| compound | space group | functional | remark | formation energy [eV/atom] |
|---|---|---|---|---|
| monoclinic TiWGa6 | C2/m | DFT (LDA) | doubtful: it includes the strain energy of another functional's geometry | -0.19 |
| WAsBr | P3m1 | optB86b-vdW | - | 0.01 |
| orthorhombic BaSrNbZrO6 | Pmmm | DFT-PBEsol | - | -3.13 |
| monoclinic LaLuAl2O6 | Pm | DFT-r2SCAN | - | -3.37 |